chalcopyrite AgInS2 in I-42d was studied in HSE06@PBE, where its calculated smallest direct gap equals 1.430 eV. Experiment gives it a band gap of 1.87 eV (tetragonal chalcopyrite).
ordered Ta₀.₅Nb₁.₅CN in Pm, #6 was studied in SevenNet-0 (machine-learned potential), where its energy of formation equals -0.57 eV per atom.
Within MACE-MPA-0 (machine-learned potential), a neutral Oᵢ center in Li₁₆Nb₂N₈O in R3̄, #148 (supercell size: 27 atoms, reference: pure elements) is found to have a defect formation energy of -0.41 eV.
Cu substituting for Ag (9-fold site) in Ag5O6I in R-3c (1 in 10) was studied in PBEsol (remark: doubtful), where its net spin moment of the cell equals 0.123 μB and its largest spin moment on one atom equals 0.076 μB.
A Co(Ni) center in CaF2-type NiSi₂ (1 out of 16) was studied in LDA (remark: doubtful), where its density of states within about 0.4 eV of the Fermi level equals 0.310 states/eV per atom.
Within PBEsol, a neutral Ti(Si) center (site 1 of 2) in NbTi₃Si₄ in Pmmm, #47 (supercell size: 32 atoms, reference: pure elements) (remark: doubtful: it includes the strain energy of another functional's geometry) is found to have a defect formation energy of 0.52 eV.
A neutral Ge(Se) center in ordered GeS₀.₅Te₀.₂₅Se₀.₂₅ in Pm, #6 (supercell size: 32 atoms, reference: pure elements) was studied in SevenNet-l3i5 (machine-learned potential) (remark: doubtful: it includes the strain energy of another functional's geometry), where its defect formation energy equals 1.57 eV.
Within r2SCAN, the PtNiSi(100) surface in I4̄m2, #119 (7.8 Å slab) is found to have a work function of 5.06 eV.